Zr5SiN8 [R-3m] by DFT (PBEsol) (remark: doubtful: the cell and its end members may not have kept one structure) → alloy formation enthalpy from the Fd3̄m parent compounds Si₃N₄ and Zr₃N₄ 166.6 meV atom⁻¹